First-principles data

CsGeI3 (No. 62) by LDA (remark: doubtful: it includes the strain energy of another functional's geometry) -> energy per atom referenced to the P4/mbm structure -2.82 meV per atom
tetragonal double perovskite Sr2GaSbO6 by MACE-MPA-0 (machine-learned potential) -> energy per atom referenced to the P4/mbm structure -21.15 meV per atom